Formula	Symmetry	System	Functional	Remark	Result
Zr3Nb2MoN6	P-6m2	-	DFT-PBEsol	-	compression modulus 301 GPa
KMg2Cd2As3	R-3m	(11-20) surface, 8.8 Å film	hybrid DFT (HSE06)	-	EA 3.22 eV
BaCaZn	P4/mmm	-	r2SCAN+SOC	-	density of electronic states g(E) within roughly 0.2 eV on either side of the Fermi level 0.831 states/eV per atom
Ag2CuSnSe4	I-4	neutral Cu(Sn), 32-atom cell	DFT (LDA)	-	density of electronic states g(E) within roughly 0.4 eV on either side of the Fermi level 0.590 states/eV per atom
K2W2O7	P21/c	(010) surface, 6.9 Å film	hybrid DFT (HSE06)	-	calculated band gap Eg 3.78 eV
Sc3Co2In4	P-6	neutral Co(Sc), 27-atom cell	HISS	-	density of electronic states g(E) within roughly 0.4 eV on either side of the Fermi level 0.281 states/eV per atom; spin polarization near the Fermi level 0.92 %; net spin magnetisation per cell 7.974 Bohr magnetons; largest local spin magnetic moment μ_spin 1.970 Bohr magnetons
SrPdGe3	I4mm	Cd substituting for Pd, 1 in 5	DFT (r2SCAN)	-	unit cell dimension a 4.543 Å; lattice constant c 10.27 Å; average distance from the dopant site to its 5 nearest neighbors 2.700 Å; volume change per atom 2.500 %
Cs2PbCl6 (caesium hexachloroplumbate(IV))	P-3m1	(10-10) surface, 18.9 Å film	hybrid DFT (HSE06)	-	EA 4.55 eV
Co2Pt5Ni5	C2/m	-	HSEsol	-	largest local spin magnetic moment μ_spin 2.307 Bohr magnetons
MgLaPd4In2	R-3m	Cd(Mg), 1 in 4	DFT-PBEsol	-	density of electronic states g(E) within roughly 0.4 eV on either side of the Fermi level 0.506 states/eV per atom
dittmarite-type KH2MnPO5	-	(100) surface, 8.5 Å film	DFT (r2SCAN)	not the ground state	EA 2.09 eV
Ti2Ru3Ni2Al3	C2/m	-	DFT (LDA)	doubtful: it includes the strain energy of another functional's geometry	formation energy per atom -0.69 eV/atom
SrCoNi2	R-3m	(11-20) surface, 6.0 Å film	mBEEF	-	E_vac − EF 3.42 eV
CuZr2Sb3	P-4m2	Ge substituting for Sb (8-fold site), 1 in 12	DFT (LDA)	-	substitution energy 0.71 eV
Ga3AlN2As2	P3m1	-	DFT (LDA)	-	density of electronic states g(E) within roughly 0.4 eV on either side of the Fermi level 0.134 states/eV per atom
GaGe2Sb	I-42d	neutral Li(i), 32-atom cell	hybrid DFT (HSE06)	-	density of electronic states g(E) within roughly 0.4 eV on either side of the Fermi level 0.189 states/eV per atom
Ti2Co3Ga	P-3m1	(10-10) surface, 10.6 Å film	DFT-PBEsol	-	calculated band gap Eg 0.00 eV
Y2Cu3AlGa	Cm	-	GAM	-	calculated band gap Eg 0.00 eV
Hf2SnS5Se	Cm	sheet, 2 layers	mTASK	-	calculated min. direct gap 2.195 eV
Ti2W2C3	R3m	-	rev-vdW-DF2	-	density of electronic states g(E) within roughly 0.4 eV on either side of the Fermi level 0.450 states/eV per atom
HfTiPt2Se8	C2	sheet, 2 layers	HISS	doubtful: the k-points may have missed a band edge, or a crossing of bands	EA 4.65 eV
TaRuO4	I41md	(110) surface, 9.6 Å film	DFT (r2SCAN)	-	surface energy γ 1.52 J/m²
alpha-Sr2VO4	I4/mmm	Mn(V), 1 in 5	DFT-PBEsol	-	density of electronic states g(E) within roughly 0.4 eV on either side of the Fermi level 0.324 states/eV per atom; spin polarization near the Fermi level 36.96 %; net spin magnetisation per cell 5.418 Bohr magnetons; largest local spin magnetic moment μ_spin 2.192 Bohr magnetons
ordered MgBr0.5I1.5	Pm	sheet, 1 layer	DFT (LDA)	-	valence band maximum below the vacuum level 6.54 eV
chalcopyrite Ga0.5Al0.5As	-	-	PET-OMat-S+D3(BJ) (machine-learned potential)	-	formation energy per atom -0.35 eV/atom
Ba2Pb2TaNb3O12	I4mm	-	MACE-MPA-0 (machine-learned potential)	-	volume per atom 14.1 Å³ per atom
MnCl2Br2	P-1	neutral H(i), 30-atom cell, from the pure elements	r2SCAN+rVV10	doubtful: it includes the strain energy of another functional's geometry	energy of formation -0.68 eV
Au3Ag5	I-4m2	(100) surface, 8.1 Å film	DFT-PBEsol	-	density of electronic states g(E) within roughly 0.2 eV on either side of the Fermi level 0.316 states/eV per atom
Ti3Ru2	P4/mmm	neutral Ti(Ru) (site 2 of 2), 40-atom cell, Ru-rich	DFT (r2SCAN)	-	energy of formation 3.32 eV
YAgAl4Ge2	R-3m	Pb substituting for Ag, 1 in 4	DFT (r2SCAN)	-	density of electronic states g(E) within roughly 0.4 eV on either side of the Fermi level 0.295 states/eV per atom
YSc4	I4/mmm	-	DFT (r2SCAN)	-	volume per atom 26.6 Å³ per atom
Au2In6Sn	P-3m1	-	hybrid DFT (HSE06)	doubtful	density of electronic states g(E) within roughly 0.4 eV on either side of the Fermi level 0.273 states/eV per atom